BH3 on H-terminated Si0.5Ge0.5(100)-(2×1), with one H per dimer atom, associative (non-dissociative) adsorption at 0.82 nm⁻² / rev-vdW-DF2//r2SCAN+rVV10 (remark: not checked against measurements; one random arrangement of the alloy; counts from the monomer, though the vapour can be largely dimers) / adsorption energy (negative if bound) -0.84 eV
SiF2(CH3)2 adsorbed on Ru(0001) / r2SCAN+rVV10//rev-vdW-DF2 (remark: the same calculation in rev-vdW-DF2 missed its lab check) / adsorption energy (negative if bound) -0.57 eV / formation energy (against CH4(g), SiH4(g), HF(g) and H2(g)) -3.04 eV
aniline adsorbed on hydroxylated β-Ga2O3(010), with 5.8 terminal OH and 5.8 bridging OH per nm², associative (non-dissociative) adsorption at 0.73 nm⁻² / RPBE-D3//r2SCAN+rVV10 (remark: not checked against measurements) / adsorption energy (negative if bound) -1.04 eV
CH3CHCH2/MoSi2(110) (tetragonal phase, Mo/Si-terminated) / optB88-vdW//rev-vdW-DF2 (remark: the same calculation in rev-vdW-DF2 missed its lab check) / adsorption energy (negative if bound) -1.15 eV / formation energy (against CH4(g) and H2(g)) 1.66 eV